DFT results

Calculations on the (001) surface plane of magnesium zinc oxide (Mg2ZnO3) (I4/mmm) (film thickness 12.7 Å) with LDA yield a calculated VBM–CBM gap of 2.06 eV.

With PBEsol, we obtain for a film with its surfaces parallel to the (001) planes of intermetallic Li2AgSn2 (roughly 10 angstroms thick, using the ordered phase's crystallographic axes, outermost lithium atoms replaced by zinc) (remark: doubtful) a density of states N(E) averaged over approximately EF ± 0.2 eV of 0.556 states/eV per atom.